Computed values

DD-RSH-CAM gives YInSc2Al2N6 [Cm] ([001], [010] shear strain component = +4.5%) a theoretical smallest direct gap of 2.893 eV. PET-MAD-S 1.6 (machine-learned potential) gives BaTe [Pm-3m] (at 1.5 GPa) an average lattice thermal conductivity at room temperature of 2.386 W/(m·K) and an isotropic average of the lattice thermal conductivity tensor at room temperature in the absence of isotopic disorder of 2.403 W/(m·K). AM05 predicts that ZnSbTe [Pmn2_1] has a formation enthalpy of 0.00 eV atom⁻¹. PET-OMAD-S (machine-learned potential) predicts that CuIrGa2 [Fm-3m] has a c11 of 142.3 GPa, a c12 of 170.7 GPa and a c44 of 51.53 GPa. rev-vdW-DF2 gives ScIrSn [F-43m] an incompressibility of 122 GPa. GGA-PBEsol predicts that Nb2Pt3 [I4/mmm] (in the unit cell of Hf2Pt3) has an electronic DOS in a window of about ±0.2 eV centered on the Fermi energy of 1.064 states/eV per atom. PET-OMAD-S (machine-learned potential) gives HfAg [P4/nmm] a G_VRH of 54.46 GPa, an E_VRH of 142.2 GPa, a c11 of 161.4 GPa, a c12 of 115.8 GPa, a c13 of 95.21 GPa and a c33 of 164.4 GPa. GGA-PBEsol gives Rh2ZnAl [P4/mmm] a θD from the mean sound velocity of 468.0 K. GGA-PBEsol predicts that Cs3Ta2NbO9 [Cmmm] has a formation enthalpy of -2.45 eV atom⁻¹. WC gives NbRh3In2 [P4/mmm] an electronic DOS in a window of about ±0.2 eV centered on the Fermi energy of 0.560 states/eV per atom. GGA-PBEsol predicts that Zr4Cu3In [P4/mmm] has a formation enthalpy of -0.15 eV atom⁻¹. DFT-LDA gives In3Al2P2As3 [R3m] an average volume per atom of 24.4 Å³ per atom. PET-OMat-S (machine-learned potential) gives Cd2Ag3 [Immm] (remark: without LO-TO splitting) a maximum zone-center phonon frequency (no LO-TO splitting) of 132 cm^-1. MACE-MPA-0 (machine-learned potential) gives Ti3Rh2CoAl3 [P-62m] a formation enthalpy of -0.72 eV atom⁻¹. GGA-PBEsol gives MgLaRu2Ge2 [P4mm] a lowest ω_opt(Γ) (< 0 if imaginary) of 98.36 cm^-1, a phonon-induced electrical resistivity parallel to the basal plane at room temperature of 62.08 μΩ-cm, a c-axis electron-phonon resistivity at room temperature of 64.44 μΩ-cm, an electron-phonon coupling constant λ of 0.369 and an electron mean free path at room temperature of 4.373 nm. HSEsol gives MgCdZnO3 [P-3m1] (-3% uniaxial strain along [0001]) a theoretical energy band gap of 2.66 eV. PET-MAD-S 1.6 (machine-learned potential) gives Mg2LaHgP3 [P6_3/mmc] a G_VRH of 32.28 GPa, an E_VRH of 82.02 GPa, a c11 of 126.0 GPa, a c12 of 45.04 GPa, a c13 of 25.81 GPa and a c33 of 98.39 GPa. GLLB-SC gives MgCdHgZnSe4 [Pm] a theoretical energy band gap of 1.56 eV. HSE gives ordered Si0.25Ge0.75 [R3m] (+3% biaxial strain parallel to (0001)) a theoretical smallest direct gap of 0.377 eV, a total energy per atom referenced to zero strain of 22.72 meV/atom and an average in-plane normal stress (+ tensile, − compressive) of 5.189 GPa. r²SCAN predicts that V2Pt3Zn [P4/mmm] has a ρλ figure of merit for c-axis transport of 12.97 10⁻¹⁶ Ω m². HSE predicts that WC-type zirconium monotelluride (+2.4% (10-10) biaxial strain, out-of-plane dimension fixed) has a lowest ω_opt(Γ) (< 0 if imaginary) of 180.8 cm^-1. r²SCAN predicts that LiVF6 [C2/m] (-2.4% uniaxial strain along [001]) has an average volume per atom of 12.4 Å³ per atom. HSE predicts that Cd2HgZnTe4 [P3m1] (remark: without LO-TO splitting) has a maximum zone-center phonon frequency (no LO-TO splitting) of 177 cm^-1. HSE gives ScAgSi [P-6m2] a c13 of 67.50 GPa, a c33 of 119.5 GPa, a c44 of 65.31 GPa, a Poisson's ratio (Voigt–Reuss–Hill average) of 0.261, a longitudinal acoustic velocity (polycrystalline average) of 5.663 km s⁻¹ and a polycrystalline transverse sound velocity of 3.220 km s⁻¹.